Calculated properties

crystal	space group	case	theory	remark	result
4H-silicon carbide	-	Ru_Si, 4H polytype, Si(h) site, q = 0, defect concentration 1×10²⁰ cm⁻³	PBEsol (partly with r2SCAN force constants) + T-matrix and Boltzmann transport	the same calculation in r2SCAN missed its lab check; from a small supercell, whose images affect the defect strongly	average defect scattering rate of 2 THz phonons from mass contrast alone 0.70 ns⁻¹; average defect scattering rate of 3 THz phonons from mass contrast alone 5.2 ns⁻¹; average defect scattering rate of 4 THz phonons from mass contrast alone 33 ns⁻¹; average defect scattering rate of 6 THz phonons from mass contrast alone 300 ns⁻¹; average defect scattering rate of 8 THz phonons from mass contrast alone 76 ns⁻¹; average defect scattering rate of 12 THz phonons from mass contrast alone 60 ns⁻¹
wurtzite zinc oxide	-	Bi_Zn, defects of charge +1 at 1 × 10²⁰ cm⁻³, no scattering by free electrons or holes	PBEsol (partly with r2SCAN force constants) + T-matrix and Boltzmann transport	the same calculation in r2SCAN missed its lab check on dopants that give free carriers	average defect scattering rate of 1.5 THz phonons from mass contrast alone 16 ns⁻¹; average defect scattering rate of 2 THz phonons from mass contrast alone 120 ns⁻¹; average defect scattering rate of 3 THz phonons from mass contrast alone 28 ns⁻¹; average defect scattering rate of 4 THz phonons from mass contrast alone 24 ns⁻¹
α-aluminum oxide	-	Ag_Al, charge state -2, off-center Ag, free-carrier scattering neglected, defect concentration 1×10²⁰ cm⁻³	HSE06 (partly with r2SCAN force constants) + T-matrix and Boltzmann transport	the same calculation in r2SCAN missed its lab check on dopants that give free carriers	average defect scattering rate of 2 THz phonons from mass contrast alone 0.88 ns⁻¹; average defect scattering rate of 3 THz phonons from mass contrast alone 7.3 ns⁻¹; average defect scattering rate of 4 THz phonons from mass contrast alone 58 ns⁻¹; average defect scattering rate of 6 THz phonons from mass contrast alone 170 ns⁻¹; average defect scattering rate of 8 THz phonons from mass contrast alone 78 ns⁻¹; average defect scattering rate of 12 THz phonons from mass contrast alone 41 ns⁻¹
cubic diamond (carbon)	-	W_C, 1 × 10²⁰ cm⁻³ defects in the +1 charge state, 1 unpaired electron each, excluding scattering by free carriers	r2SCAN + T-matrix and Boltzmann transport	this method missed its lab check on dopants that give free carriers; leaves out scattering by the defect's spin or reorientation; rough, as its electronic state depends on the k-points; the force constants are rough	average defect scattering rate of 4 THz phonons from mass contrast alone 26 ns⁻¹; average defect scattering rate of 6 THz phonons from mass contrast alone 1400 ns⁻¹; average defect scattering rate of 8 THz phonons from mass contrast alone 240 ns⁻¹; average defect scattering rate of 12 THz phonons from mass contrast alone 75 ns⁻¹; average defect scattering rate of 16 THz phonons from mass contrast alone 54 ns⁻¹; average defect scattering rate of 24 THz phonons from mass contrast alone 76 ns⁻¹
beta-gallium(III) oxide	C2/m, monoclinic	P_Ga, Ga tetrahedral site, q = +2, defect density 1e20 cm⁻³, without phonon–carrier scattering	r2SCAN + T-matrix and Boltzmann transport	this method missed its lab check on dopants that give free carriers; the longest shear waves are probably too slow	average defect scattering rate of 1 THz phonons from mass contrast alone 0.024 ns⁻¹
ZnInGaO4 (indium gallium zinc oxide)	R3m, rhombohedral	Na_Zn, ordered structure, -1 charge state, defect concentration 1×10²⁰ cm⁻³, electron-phonon scattering neglected	r2SCAN + T-matrix and Boltzmann transport	this method missed its lab check on dopants that give free carriers; the change in the bonds probably reaches beyond the atoms calculated; the real, disordered material conducts heat much less well	average defect scattering rate of 0.5 THz phonons from mass contrast alone 0.0021 ns⁻¹; average defect scattering rate of 1 THz phonons from mass contrast alone 0.034 ns⁻¹; average defect scattering rate of 1.5 THz phonons from mass contrast alone 0.18 ns⁻¹; average defect scattering rate of 2 THz phonons from mass contrast alone 0.64 ns⁻¹; average defect scattering rate of 3 THz phonons from mass contrast alone 7.4 ns⁻¹; average defect scattering rate of 4 THz phonons from mass contrast alone 20 ns⁻¹
diamond cubic Si	Fd-3m	Ga on Si's site, charge -1, no free-carrier scattering, 1e20 defects/cm³	PBEsol (partly with r2SCAN force constants) + T-matrix and Boltzmann transport	the same calculation in r2SCAN missed its lab check on dopants that give free carriers	average defect scattering rate of 1 THz phonons from mass contrast alone 0.078 ns⁻¹; average defect scattering rate of 1.5 THz phonons from mass contrast alone 0.49 ns⁻¹; average defect scattering rate of 2 THz phonons from mass contrast alone 2.2 ns⁻¹; average defect scattering rate of 3 THz phonons from mass contrast alone 63 ns⁻¹; average defect scattering rate of 4 THz phonons from mass contrast alone 49 ns⁻¹; average defect scattering rate of 6 THz phonons from mass contrast alone 31 ns⁻¹
MgO (magnesium oxide)	Fm-3m, cubic	As_Mg, defects of charge +1 at 1 × 10²⁰ cm⁻³, no scattering by free electrons or holes	PBEsol (partly with r2SCAN force constants) + T-matrix and Boltzmann transport	the same calculation in r2SCAN missed its lab check on dopants that give free carriers	average defect scattering rate of 2 THz phonons from mass contrast alone 0.56 ns⁻¹; average defect scattering rate of 3 THz phonons from mass contrast alone 4.5 ns⁻¹; average defect scattering rate of 4 THz phonons from mass contrast alone 34 ns⁻¹; average defect scattering rate of 6 THz phonons from mass contrast alone 140 ns⁻¹; average defect scattering rate of 8 THz phonons from mass contrast alone 30 ns⁻¹; average defect scattering rate of 12 THz phonons from mass contrast alone 18 ns⁻¹